Calculated properties

formula	symmetry	system	theory	remark	result
monoclinic (P21/c) ZrO2 with N on 1.56% of the anion sites and F on 1.56% of the anion sites	-	supercell of Zr32O62NF, σij = 0 for all components	LDA	not checked against measurements	mean optical permittivity 5.31
2H-WS2	-	Cl_{S} defect	DD-RSH-CAM	this method missed its lab check	highest stable charge 1 e
Y(EtCp)3 adsorbed on bare Cu(111)	-	coverage 0.67 per nm², intact	rev-vdW-DF2	-	shortest bond from adsorbate C to surface Cu 2.40 Å
the gas-phase reaction SeH(NEtMe) → SeH + NEtMe	-	-	r2SCAN-D4//PBE0-D3(BJ)	not checked against measurements	bond dissociation enthalpy at 298 K 180.6 kJ/mol
gas-phase dissociative ionization e⁻ + BCl2(OtBu) → BCl(OtBu) + Cl⁺ + 2 e⁻	-	-	r2SCAN-D4//ωB97X-D3(BJ)	not checked against measurements	thermochemical threshold energy at 0 K 17.95 eV
otherwise adsorbate-free Si(001)(2×1)	-	band of the bend of SiH bonded to Ge and two Si (mixed with the motion of the slab's own bonds; the lower in wavenumber of 2 such; one mode per cell) at the reacting site after the step SiH2* → SiH* + H* (bridging neighbouring atoms of two dimers in one row (Si and Ge)), simulation cell of 2.4 nm²	rev-vdW-DF2	not checked against measurements; the product may have lower forms	infrared intensity (per cell, field normal to the surface) 0.0 km/mol
zinc-blende GaAs	F-43m	H_{i}–B_{Ga} pair, charge 0, C3v symmetry, local vibrational mode: the highest of 4, mainly a stretch of B-H	r²SCAN	the harmonic and anharmonic values are both rough; the neighbours' giving way would lower it by roughly 1%	anharmonic fundamental wavenumber (along this mode alone) 1736 cm-1; anharmonic first-overtone wavenumber 3208 cm-1; anharmonic fundamental wavenumber (with D in place of H) 1334 cm-1; anharmonic H/D wavenumber ratio 1.301; anharmonic change of the wavenumber (from the harmonic one) -14.6 %
BHOC(CF3)(CHC(CF3)(O))* → BOC(CF3)(CHC(CF3)(O))* + H* on Ir(211)	-	-	harmonic transition-state theory on r2SCAN+rVV10//rev-vdW-DF2	the same calculation in rev-vdW-DF2 missed its lab check on barriers	log10 of the forward rate constant in s⁻¹ (200 °C) 7.7; log10 of the forward rate constant in s⁻¹ (300 °C) 8.7; log10 of the forward rate constant in s⁻¹ (400 °C) 9.5; log10 of the backward rate constant in s⁻¹ (300 °C, per site at unit coverages) -3.4